Computed values

1. amorphous Ga-Zn mixed oxide with a molar Ga-to-Zn ratio of 1:2, O atom (bonded to 1 Ga and 3 Zn; 3.30 Å from the defect) at an O vacancy holding two H (charge 0; as two H on metals; the missing O was bonded to 4 Zn; nearest metals Zn at 1.6 Å, Zn at 1.8 Å, Zn at 2.3 Å, Zn at 2.6 Å and Zn at 3.4 Å): HSE06 on r²SCAN geometries (remark: such values missed their lab check; a learned potential made the glass) nuclear quadrupole coupling constant C_Q of ¹⁷O 2.72 MHz
2. single WSe₂ layer, etch step O3(g) → O (on 1 Se) + O2 (near the surface, with no covalent bond to it) (O3 breaking its O-O bond), periodic surface cell, 1.51 nm² in area: r²SCAN+rVV10 (remark: its electronic state is in doubt) ZPVE correction to ΔE_rxn (product relative to separated reactants) 0.01 eV
3. the reaction MoH2(Cp)* → MoH(Cp)* + H* on Mo/Si-terminated tetragonal MoSi2(110): harmonic transition-state theory on optB88-vdW//rev-vdW-DF2 (remark: the same calculation in rev-vdW-DF2 missed its lab check on barriers) log10 k_fwd (s⁻¹) at 200 °C 9.4, log10 k_fwd (s⁻¹) at 300 °C 10.1, log10 k_fwd (s⁻¹) at 400 °C 10.6, lg(k_rev/s⁻¹) at 300 °C, site-normalised, unit coverages 7.7
4. 5-atom gold cluster supported on β-Si₃N₄(101̄0) bearing 4.5 NH₂ and 4.5 NH per square nanometre, most stable 3D or vertical isomer: r²SCAN+rVV10 shortest Au-Au distance in the cluster 2.62 Å, d_min to surface N 2.19 Å, cluster charge by Bader (QTAIM) partitioning -0.34 e, sum of the Hirshfeld spin moments of the cluster atoms 0.8 Bohr magnetons, cluster/support interaction energy with the isolated cluster kept at its adsorbed geometry (positive for attraction) 4.10 eV
5. As dangling bond with one As, one Ga and one In back-bond near the Al₂O₃/As-terminated In₀.₅Ga₀.₅As(001) interface, 1.4 Å into the In0.5Ga0.5As from interface 2, the lower As-terminated (001) face of In0.5Ga0.5As against Al2O3, total charge -1, reaction: As-H → H in one of that atom's back bonds: HISS (remark: one path at one site in one model; an end point may not be fully relaxed; not checked against measurements) energy of the final state relative to the neutral passivated site alone and an electron at the conduction edge of In0.5Ga0.5As 1.16 eV
6. reactant complex of the gas-phase protolysis MoO2(acac)2 + N2H4 → MoO2(NH2NH)(acac) + Hacac, singlet; Hacac: acetylacetone (enol), acac: acetylacetonate: ωB97X-D3(BJ) S − S(separated reactants) at 298 K and 1 bar -155.1 J/(mol K), sum of Hirshfeld atomic charges Σq over the fragment from reactant 1 0.04 e
7. 3C-silicon carbide, Pb replacing Si (PbSi), charge-neutral: HSE06 (partly with r²SCAN force constants) + T-matrix (remark: not checked against measurements; from a small supercell, whose images affect the defect strongly) lowest resonant phonon-scattering frequency, sharp or broad, from the scattering phase shifts 3.4 THz
8. perovskite BaTiO3 with 1 Si for Ti in 8 formula units, stress-free, space group Cm, pseudocubic axes a ≤ b ≤ c: r²SCAN+rVV10 (remark: not checked against measurements; functionals give different forms of the perovskite cell; functionals disagree on how polar it is; the cell is polar, so this may be a frozen ferroelectric's response; includes local shifts around the defects) ionic polarisation (point-charge model, formal valences) 33.0 μC/cm2
9. fluorinated anatase TiO2(001), with 4.7 terminal F per nm², after replacing 4.7 O per nm² by 2 F each, 1.28 nm² cell: HSE06//r²SCAN+rVV10 (remark: a rebuilt layer, which a real surface needn't reach) vacuum-referenced VBM of the slab's upper half -10.28 eV, conduction band minimum of the slab's upper half relative to vacuum -6.39 eV
10. wurtzite gallium nitride, As-Fe pair (AsN–FeGa), charge -1, spin 2, about C1 symmetry, nucleus: N with 4 Ga at 1.95 to 1.98 Å, 2.69 Å from the atom with the most spin: DD-PBE0 on HSE06 geometries a_iso(¹⁴N) 4.95 MHz, nitrogen-14 anisotropic hyperfine parameter (A∥ − a)/2 0.47 MHz, ¹⁴N quadrupole coupling constant e²qQ/h -0.17 MHz, integrated spin magnetization in the atom's Voronoi volume 0.034 electrons
11. amorphous In-Ga-Zn oxide (In:Ga:Zn = 2:1:2), Zn atom (bonded to 5 O; to 4 O without the defect; 2.65 Å from the defect) at interstitial H (charge -1; as a hydroxyl; nearest metals Zn at 2.6 Å, Zn at 2.7 Å, In at 2.7 Å, Ga at 3.0 Å and Zn at 3.2 Å): HSE06 on r²SCAN geometries (remark: such values missed their lab check; a learned potential made the glass; it may ionize in a larger cell; metals trap two of the electrons, and in HSE06 such forms are almost never as stable as charge +1; includes a lasting rearrangement of the glass) ⁶⁷Zn quadrupolar coupling constant C_Q -20.7 MHz
12. Mo(CO)₆* on bixbyite Y₂O₃(111) fluorinated with 3.1 bridging F per nm², molecularly adsorbed at 0.52 per nm²: RPBE-D3//r²SCAN+rVV10 (remark: not checked against measurements; a bond of the surface opens) ΔE_ads (negative means binding) -0.37 eV
13. monoclinic HfO2 (P21/c), C on O's site next to La on Hf's site, charge -2, spin 1/2, on the O site with 4 Hf at a mean 2.20 Å, about C1 symmetry, nucleus: O with 4 Hf at 2.09 to 2.34 Å, 2.65 Å from the atom with the most spin: HSE06 (remark: the sign means little, as η is near 1) quadrupolar coupling constant χ of oxygen-17 -0.85 MHz, asymmetry parameter η 0.96
14. interstitial Ir in amorphous In₂O₃, q = -1 e, averaged over the simulation cells: PBEsol on r²SCAN geometries (remark: not checked against measurements; a learned potential made the glass; a lower path may be missing) E_m for migration 10 Å away from the lowest-energy site 3.20 eV
15. amorphous In-Ga mixed oxide with a molar In-to-Ga ratio of 1:1, Ga atom (bonded to 4 O; 3.30 Å from the defect) at interstitial H (charge -1; as a hydroxyl; nearest metals In at 2.4 Å, Ga at 2.6 Å, In at 2.8 Å, Ga at 3.1 Å and Ga at 3.3 Å): LAK on r²SCAN geometries (remark: such values missed their lab check; a learned potential made the glass; metals trap two of the electrons, and in HSE06 such forms are almost never as stable as charge +1) ⁷¹Ga quadrupolar coupling constant C_Q 21.3 MHz
16. Zr_Al near the a-ZrO₂/a-Al₂O₃ interface, site in the amorphous Al₂O₃ film, 0.8 Å off interface 1, CN = 5 (O): HISS (remark: one site in one model; includes a wider rearrangement of the stack; not converged with the cell's size; the same calculation in HSE06 missed its lab check) disproportionation energy U_eff for 2 D^q → D^(q+1) + D^(q−1), q = 0 0.38 eV
17. HfZrO4 (Pc), Ga on Hf's site next to a vacancy of O, polar orthorhombic phase, Hf and Zr in alternate (001) planes, charge -2, spin 1/2, on the O site with 2 Hf and 1 Zr at a mean 2.11 Å, about C1 symmetry, nucleus: Zr with 7 O at 2.05 to 2.30 Å, with the most spin: PBEsol on HSE06 geometries integrated spin magnetization in the atom's Voronoi volume 0.228 electrons
18. slab model of the orthorhombic Pca21 HfO₂ (100) surface (free-standing, 6 cation layers), c as the polar axis, adsorbate-free 1×2 supercell of area 51 Å² containing 2 In_Hf and 1 V_O, dopants in the first cation layer from the surface: r²SCAN+rVV10 (remark: not checked against measurements; the doped film is only metastable) average bond-vector distortion on doping, cation layer 1 counted from the dopant side 0.51 Å, average bond-vector distortion on doping, cation layer 2 counted from the dopant side 0.15 Å, average bond-vector distortion on doping, cation layer 3 counted from the dopant side 0.03 Å, average bond-vector distortion on doping, cation layer 4 counted from the dopant side 0.01 Å, average bond-vector distortion on doping, cation layer 5 counted from the dopant side 0.01 Å, average bond-vector distortion on doping, cation layer 6 counted from the dopant side 0.00 Å
19. Ag-for-Co substitution at the coincidence-site-lattice interface of CoSi₂(111) (Si-terminated) and β-Si₃N₄(0001), area per solute 0.49 nm², supercell with 4:1 surface cells, rotation angle 0°, in-plane strains in Si₃N₄ of -1.2% and -1.2%: RPBE (remark: the same calculation in r2SCAN missed its lab check; an idealized interface, with no sites tried inside the Si3N4; depends on the coverage, as the cell is narrow; the fracture surfaces are metastable) Rice-Wang change in cleavage work per impurity atom (negative when embrittling), impurity left on the CoSi₂ side of the cleaved interface -0.47 eV
20. hydroxylated bixbyite In2O3(111), with 3.4 bridging OH per nm², reaction O-InMe2* + OH → O-InMe(OH)* + Me (ligand's substitution by a radical; following O-H* + InMe3 → O-InMe2* + CH4; the grafted In is bonded to one O and one OH of the surface), 1.78 nm² cell: r²SCAN+rVV10 R(In-O) in the transition-state geometry, new bond 2.05 Å, d(In–C) at the TS (bond cleaved) 2.32 Å, lower bound on ν_imag at the transition state 83 cm-1
21. gas-phase ligand exchange between HfH₂Cl₂ and SiH₄ to form HfH₃Cl and SiH₃Cl: transition-state theory with Eckart tunneling on CCSD(T)//ωB97X-D3(BJ) (remark: not checked against measurements; its basis overbinds saddles with such heavy atoms, so the barrier is probably too low) common logarithm of the high-pressure limiting rate coefficient in cm³ molecule⁻¹ s⁻¹ at 100 °C -29.4, common logarithm of the high-pressure limiting rate coefficient in cm³ molecule⁻¹ s⁻¹ at 200 °C -26.1, common logarithm of the high-pressure limiting rate coefficient in cm³ molecule⁻¹ s⁻¹ at 300 °C -23.9, common logarithm of the high-pressure limiting rate coefficient in cm³ molecule⁻¹ s⁻¹ at 400 °C -22.3
22. gaseous SeCl(NEt2)⁻, doublet, in loosely held pieces, anion of: chloro(diethylamido)selenium: ωB97X-D3(BJ) Hirshfeld charge of the selenium atom -0.16 e, Hirshfeld charge of the chlorine atom -0.76 e, Hirshfeld spin density on Se 0.55, Hirshfeld spin density on Cl 0.00
23. H⁺ release from aqueous [Ca(NO₃)(H₂O)₆]⁺ to form dissolved [Ca(NO₃)(OH)(H₂O)₅], ligand, in any protonation state: nitrate: ωB97M-V/SMD//B3LYP-D4 with no outer waters and a literature proton hydration energy (remark: this method missed its lab check; the method's mean absolute error on like measurements is 4.1 log units) ionisation constant pKa at 25 °C 16.1, standard free energy of reaction (ΔG°_r, 25 °C) 91.7 kJ/mol
24. aqueous conversion of [Hg(C2H3O2)(OH)(H2O)2] (distorted seesaw, singlet, ligand bound by 1 carboxyl O) to [Hg(C2H3O2)(OH)] (linear, singlet, ligand bound by 1 carboxyl O), balanced by liquid water; ligand, in any protonation state: acetate: LC-ωPBE-D3(BJ)/SMD//B3LYP-D4 with no outer waters (remark: not checked against measurements) standard Gibbs free energy change at 25 °C -20.1 kJ/mol
25. orthorhombic Al₆Re (#63), C-vacancy pair (Cᵢ–V_Re): r²SCAN (remark: a host atom left its site as it relaxed; may depend on the cell's size) ΔV_rel, 224-site supercell -1.4 Å3, nearest defect atom–Al distance 2.00 Å, C–vacancy-centre distance 1.89 Å
26. reconstructed α-cristobalite SiO₂(101) with NH₂, after replacing 0.6 NH₂ per nm² by F, reaction NH2(surface) + 1/2 F2(g) → F(surface) + 1/2 N2(g) + H2(g), periodic surface cell, 1.63 nm² in area: rev-vdW-DF2//r²SCAN+rVV10 (remark: not checked against measurements; the surface is metastable, as it has a lower form) avg. reaction energy, zero to current coverage -2.60 eV
27. hydrolytic cleavage of the tungsten–oxygen bond of the WO₃ model compound WO₂(OH)-OWO₂OH by H₃O⁺ in aqueous acid, with 4 extra water molecules treated explicitly, 1 mol L⁻¹ etchant, via hydrolysis: r²SCAN-D4/SMD//B3LYP-D4 (remark: this method missed its lab check; the change with temperature is unreliable; the vibrations don't confirm a saddle; the metal has fewer neighbors than in many solids, so may react far more easily than its film; the metal may hold too few waters; ωB97M-V's barriers on metals are below measured ones; forms with a further bridge, which can be much lower, were left out) log10 of the pseudo-first-order Eyring rate constant per bond in s⁻¹ at 80 °C and 1 mol/L etchant 6.4, log10 of the pseudo-first-order Eyring rate constant per bond in s⁻¹ at 160 °C and 1 mol/L etchant 7.6
28. polar orthorhombic Hf₀.₅Zr₀.₅O₂ (space group Pca2₁), (011) layer under equibiaxial strain of -3%, one Hf₁₆Zr₁₆O₆₄ special quasi-random cell, domain-wall-free switching with interchange of spacer and polar sublayers: r²SCAN+rVV10 mean anion displacement relative to the cations 0.597 Å, mean effective charge of an anion over its switching displacement -2.00 e
29. amorphous In-Ga-Zn oxide (In:Ga:Zn = 2:3:1), O atom (bonded to 2 In and 1 Ga; 2.76 Å from the defect) at interstitial H (charge -1; as H on metal; nearest metals In at 2.0 Å, In at 2.0 Å, Ga at 2.6 Å, Zn at 3.2 Å and In at 3.3 Å): HSE06 on r²SCAN geometries (remark: such values missed their lab check; a learned potential made the glass; usually not the lowest form at this charge) nuclear quadrupole coupling constant C_Q of ¹⁷O 2.98 MHz
30. diamond cubic silicon, S-N pair (S_Si–Nᵢ), charge 0, spin 1/2, about Cs symmetry, nucleus: Si with 4 Si at 2.36 to 2.37 Å, 5.91 Å from the atom with the most spin, mean of 2 alike: HSE06 (remark: the cell is far too small for this state; the isotropic part lacks core polarization) eigenvalue of A(²⁹Si) closest to zero -19.8 MHz, intermediate-magnitude principal value of the ²⁹Si hyperfine tensor -20.3 MHz, largest-magnitude principal value of the ²⁹Si hyperfine tensor -21.8 MHz
31. gas-phase formation of SiH₂ClSCH₃ and HCl from SiH₂Cl₂ and CH₃SH by protonolysis: PBE0-D3(BJ)//ωB97X-D3(BJ) enthalpy change from reactants to products at 298 K 27.4 kJ/mol
32. clean monoclinic ZrO₂(1̄11) slab, C atom (bonded to 3 H and Al, and to Zr of the surface) of intact adsorbed AlMe2Cl, at a coverage of 0.75/nm²: PBEsol ΔSCF on r²SCAN+rVV10 geometries (remark: not checked against measurements) C 1s core-level shift with respect to C bound to 3 H and Al in gaseous dimethylaluminum chloride -1.35 eV